At the HSE06 + transition-state theory with a kT/h prefactor level, an O vacancy near the interface of SiO2 on Si0.75Ge0.25(001) strained to Si (0.9 Å into the Si0.75Ge0.25 from interface 1, total charge 0, reaction: Si-Si + HF → Si-F + H-Si) (remark: one path at one site in one model; the reactants have a lower arrangement; not checked against measurements) shows a log10 of the zero-point-energy-corrected forward reaction frequency in Hz (s⁻¹) at 125 °C of 3.8 and a log10 of the zero-point-energy-corrected forward reaction frequency in Hz (s⁻¹) at 400 °C of 7.8.